Formula; System; Theory; Remark; Result
substrate-free ultrathin film of anatase-type TiO2 (parent space group I41/amd, (100) orientation, 8 cation layers); 2×1 slab, both faces treated alike, 2 × (2 N substituting 3 O) per face, per 72 Å² cell; one-shot HSE06 on r2SCAN+rVV10 orbitals and geometries; "not checked against measurements; one-shot gaps come out too wide in this compound; the k-mesh can miss a band edge"; "E_vac − E_CBM averaged over both faces 3.16 eV; calculated band gap (counting any surface states) 3.47 eV"
a free-standing (100) film of 8 cation layers cut from tetragonal (P42/nmc) Hf0.5Zr0.5O2; indexed on a 3.6 × 3.6 × 5.2 Å cell, Hf and Zr in alternate planes, with 1 HCl taken up on each face per 37 Å² cell; r2SCAN+rVV10; "not checked against measurements; sensitive to the arrangement of H; the k-mesh can miss a band edge"; average bulk-based EA of the two surfaces 3.35 eV